According to r2SCAN meta-GGA, HfO6Sr2Zr (Cm, No. 8) (remark: doubtful: two programs disagree under PBEsol) has a lattice parameter along the a axis of 11.70 Å. At the DD-PBE0 level, CaS (calcium sulfide) (P6_3/mmc, No. 194) (+1% uniaxial strain along [11-20], other dimensions held) shows a calculated band gap of 4.00 eV. When unstrained CaS (Fm-3m) is measured, the band gap is 4.41 eV.